We ran r²SCAN with HSE06 band edges on interstitial Li in LiMg2RuH7 [No. 194] and found that its number of unpaired electrons in the +1 charge state is 0.00 and its number of unpaired electrons in the 0 charge state is 1.
We ran r²SCAN+rVV10 with HSE06 band edges on Ge-site Ga in orthorhombic GeS and found that its number of unpaired electrons in the +1 charge state is 0.00, its number of unpaired electrons in the 0 charge state is 1 and its number of unpaired electrons in the -1 charge state is 0.00.
When O-site F in Sr6Pd5O15 [No. 5] (direct coordinates 0.14 0.85 0.85, Wyckoff symbol 4c) is calculated with r²SCAN with HSE06 band edges, the number of unpaired electrons in the +1 charge state is 0.00, the number of unpaired electrons in the 0 charge state is 1 and the number of unpaired electrons in the -1 charge state is 0.00.
We ran r²SCAN with HSE06 band edges on Cd-site In in ordered Mg0.8Cd0.2S [No. 119] (remark: further charges may be stable) and found that its number of unpaired electrons in the +1 charge state is 0.00 and its number of unpaired electrons in the 0 charge state is 1.
We ran r²SCAN with HSE06 band edges on W at an interstitial site in monoclinic ZrO2 [No. 14] (remark: further charges may be stable) and found that its number of unpaired electrons in the 0 charge state is 0.00.
We ran r²SCAN with HSE06 band edges on Mg-site Sc in B3 MgS (remark: further charges may be stable) and found that its number of unpaired electrons in the +1 charge state is 0.00 and its number of unpaired electrons in the 0 charge state is 1.
When Li-site vanadium in hexagonal Li3P [No. 194] (4f site at (1/3, 2/3, 0.58)) is calculated with r²SCAN with HSE06 band edges, the number of unpaired electrons in the +2 charge state is 2, the number of unpaired electrons in the +1 charge state is 3 and the number of unpaired electrons in the 0 charge state is 4.
When interstitial B in Li2B6O9F2 [Cc] is calculated with r²SCAN with HSE06 band edges (remark: further charges may be stable), the number of unpaired electrons in the +3 charge state is 0.00, the number of unpaired electrons in the +1 charge state is 0.00, the number of unpaired electrons in the 0 charge state is 1 and the number of unpaired electrons in the -1 charge state is 0.00.